Simulation summary

1. ZB gallium(III) arsenide, Se_As-H_i, charge 0, C3v symmetry: RPBE at r2SCAN's lattice bond length H-Ga (at the defect, 64-site cell, one k-point) 1.635 Å